{"compound": "orthorhombic Pb₃SnSeTe₂S", "space_group": "Fmm2", "method": "DFT-PBEsol", "remark": "doubtful: the cells may differ in a second way, such as a distortion that only some of them made, so their differences needn't come from the stated change", "configurational energy relative to the ordered Pmm2 structure containing 46% unlike pairs [meV per atom]": -7.008}